First-principles data

When interstitial W in cubic BAs (space group F-43m) (neutral, 1e20 defects/cm³) is calculated with HSE06 (partly with r2SCAN force constants) + T-matrix and Boltzmann transport (remark: the same calculation in r2SCAN missed its lab check; from a small supercell, whose images affect the defect strongly), the average inverse relaxation time for phonon-defect scattering at 1.5 THz (force-constant change ΔK only) is 2.3 ns⁻¹, the average inverse relaxation time for phonon-defect scattering at 2 THz (force-constant change ΔK only) is 11 ns⁻¹, the average inverse relaxation time for phonon-defect scattering at 3 THz (force-constant change ΔK only) is 400 ns⁻¹, the average inverse relaxation time for phonon-defect scattering at 4 THz (force-constant change ΔK only) is 95 ns⁻¹, the average inverse relaxation time for phonon-defect scattering at 6 THz (force-constant change ΔK only) is 130 ns⁻¹ and the average inverse relaxation time for phonon-defect scattering at 8 THz (force-constant change ΔK only) is 160 ns⁻¹.

When the point defect As$_{\mathrm{N}}$ in wurtzite indium nitride (space group P6$_{3}$mc, No. 186) (neutral, 1e20 defects/cm³) is calculated with r2SCAN + T-matrix and Boltzmann transport (remark: this method missed its lab check), the average inverse relaxation time for phonon-defect scattering at 0.5 THz (force-constant change ΔK only) is 0.013 ns⁻¹, the average inverse relaxation time for phonon-defect scattering at 1 THz (force-constant change ΔK only) is 0.33 ns⁻¹, the average inverse relaxation time for phonon-defect scattering at 1.5 THz (force-constant change ΔK only) is 3.7 ns⁻¹, the average inverse relaxation time for phonon-defect scattering at 2 THz (force-constant change ΔK only) is 50 ns⁻¹, the average inverse relaxation time for phonon-defect scattering at 3 THz (force-constant change ΔK only) is 53 ns⁻¹ and the average inverse relaxation time for phonon-defect scattering at 4 THz (force-constant change ΔK only) is 42 ns⁻¹.

We ran r2SCAN + T-matrix and Boltzmann transport on the point defect Ba$_{\mathrm{Ga}}$ in monoclinic gallium oxide (tetrahedral Ga site, charge -1, no free-carrier scattering, 1e20 defects/cm³) (remark: this method missed its lab check on dopants that give free carriers; the defect's scattering is probably a little low; the longest shear waves are probably too slow) and found that its average inverse relaxation time for phonon-defect scattering at 1 THz (force-constant change ΔK only) is 3.1 ns⁻¹.

We ran PBEsol (partly with r2SCAN force constants) + T-matrix and Boltzmann transport on H on N's site in β-Si3N4 (space group P63/m) (2c (on the threefold axis) N site, charge -2, H relaxed off the site, like an interstitial beside a vacancy, no free-carrier scattering, 1e20 defects/cm³) (remark: the same calculation in r2SCAN missed its lab check on dopants that give free carriers; the defect's scattering is probably a little low; this method makes the pure crystal's conductivity far too high; rough, as an atom is too loosely held to be harmonic) and found that its average inverse relaxation time for phonon-defect scattering at 2 THz (force-constant change ΔK only) is 2.4 ns⁻¹, its average inverse relaxation time for phonon-defect scattering at 3 THz (force-constant change ΔK only) is 25 ns⁻¹, its average inverse relaxation time for phonon-defect scattering at 4 THz (force-constant change ΔK only) is 160 ns⁻¹, its average inverse relaxation time for phonon-defect scattering at 6 THz (force-constant change ΔK only) is 120 ns⁻¹, its average inverse relaxation time for phonon-defect scattering at 8 THz (force-constant change ΔK only) is 140 ns⁻¹ and its average inverse relaxation time for phonon-defect scattering at 12 THz (force-constant change ΔK only) is 140 ns⁻¹.

When the point defect Nb$_{\mathrm{Ga}}$ in zinc blende gallium arsenide (space group F$\bar{4}$3m, No. 216) (charge +1, 1 unpaired electron, no free-carrier scattering, 1e20 defects/cm³) is calculated with HSE06 (partly with r2SCAN force constants) + T-matrix and Boltzmann transport (remark: the same calculation in r2SCAN missed its lab check on dopants that give free carriers; the defect's scattering is probably a little low; leaves out scattering by the defect's spin or reorientation; from a small supercell, whose images affect the defect strongly), the average inverse relaxation time for phonon-defect scattering at 0.5 THz (force-constant change ΔK only) is 0.055 ns⁻¹, the average inverse relaxation time for phonon-defect scattering at 1 THz (force-constant change ΔK only) is 1.1 ns⁻¹, the average inverse relaxation time for phonon-defect scattering at 1.5 THz (force-constant change ΔK only) is 8.6 ns⁻¹, the average inverse relaxation time for phonon-defect scattering at 2 THz (force-constant change ΔK only) is 64 ns⁻¹, the average inverse relaxation time for phonon-defect scattering at 3 THz (force-constant change ΔK only) is 43 ns⁻¹ and the average inverse relaxation time for phonon-defect scattering at 4 THz (force-constant change ΔK only) is 6.0 ns⁻¹.